Simulation summary

nickel(111), thickness t = 6.0 Å by PET-OMat-S (machine-learned potential) → surface energy 2.06 J/m²; vs lab value: Ni (Fm-3m): mean surface energy = 1.94 J/m² (at melting point, in vacuum, zero creep)
Sr2HfBiO6 (space group P21/c), (010) surface, 8.9 Å film by DFT-PBEsol → surface energy 0.89 J/m²
MoB (space group I41/amd), (100) surface, 4.7 Å film by DFT-PBEsol → surface energy 3.98 J/m²
AgHg₂InS₄(010) (space group #8), thickness t = 4.1 Å by PET-MAD-S 1.6+D3(BJ) (machine-learned potential) → surface energy 0.35 J/m²
VCoPtPd(100) (space group #119), thickness t = 3.7 Å by DFT-PBEsol (remark: doubtful) → surface energy 2.48 J/m²
Ga₂SiS(110) (space group #122), thickness t = 7.8 Å by DFT (r2SCAN) → surface energy 0.76 J/m²
Rh3Cu (space group R-3m), (11-20) surface, 6.7 Å film by DFT (r2SCAN) → surface energy 2.44 J/m²
Cu₄ZnAl(010) (space group #12), thickness t = 3.5 Å by DFT-PBEsol → surface energy 1.72 J/m²